Q: What does DD-PBE0 on HSE06 geometries give for F on O's site next to F on O's site in ZrSiO4 (I41/amd) (charge +1, spin 1/2, about C2 symmetry, nucleus: O with 1 Si at 1.63 Å and 2 Zr at 2.14 to 2.25 Å, 4.28 Å from the atom with the most spin, mean of 2 alike) (remark: this charge is never the stable one)?
A: The ¹⁷O hyperfine coupling (A<sub>xx</sub> + A<sub>yy</sub> + A<sub>zz</sub>)/3 is -1.02 MHz, the ¹⁷O anisotropic hfi parameter (A∥ − a)/2 is -0.15 MHz, the ¹⁷O nuclear quadrupole coupling e²Qq/h is -2.74 MHz and the spin density integrated over the atom's Voronoi cell is 0.001 electrons.